B2GP-PLYP-D3(BJ)//ωB97X-D3(BJ) gives the gas-phase dissociation Cu(nacnac)(NH3) → Cu(NH3) + nacnac (nacnac: N,N'-dimethyl-2,4-pentanediiminato) (remark: not checked against measurements; spin-contaminated) a 0 K bond dissociation energy of 4.05 eV.